Simulation summary

PBEsol predicts that neutral interstitial Ca in Sr2CaP4 (strontium calcium phosphide) [#9] (28-atom supercell) has a theoretical electronic gap between occupied and empty levels of 0.000 eV.